Simulation summary

According to r2SCAN, Li3CoO4 (Cmmm) (on the lattice of Li3IrO4) has a nearest-neighbor distance averaged over all atoms of 1.931 Å and a mean bond length between the Co site and its 6 nearest neighbours of 1.910 Å.
According to PBEsol, Cd$_2$La$_2$Sb$_2$N (I4/mmm) has a computed band gap of 0.00 eV.
According to LDA, Mn$_2$SnSe$_4$ (Cmmm) has a D(E) averaged from about 0.2 eV below to about 0.2 eV above E$_F$ of 0.242 states/eV per atom and a max. atomic spin moment m$_s$ of 4.104 μB.
According to PBEsol, rhombohedral BiAlO3 (R3c) has a ΔH$_f$ of -2.16 eV/atom.
According to PBEsol+SOC, Ta$_3$Ti$_2$CN$_4$ (P$\bar{6}$m2) (on the lattice of Ta3V2CN4) has a computed band gap of 0.00 eV.
According to PBEsol, Na$_3$VS$_2$Se$_2$ (Cmm2) has a Voigt–Reuss–Hill shear modulus of 3.26 GPa, an E$_{VRH}$ of 8.70 GPa, a highest Γ-point phonon frequency of the simulation cell of 482.5 cm⁻¹, a VRH Poisson's ratio of 0.335, a longitudinal sound velocity v$_l$ (polycrystalline) of 2.756 km/s and a S-wave velocity of the polycrystalline material of 1.374 km/s.
According to r²SCAN+SOC, MoNb$_3$C$_2$N$_2$ (P3m1) has a D(E) averaged from about 0.2 eV below to about 0.2 eV above E$_F$ of 0.274 states/eV per atom.
In experiments on unstrained HfO2 (monoclinic, P21/c), the band gap is 5.8 eV. According to LDA, m-HfO$_2$ (+4.5% shear strain between [100] and [010]) has a computed band gap of 3.97 eV.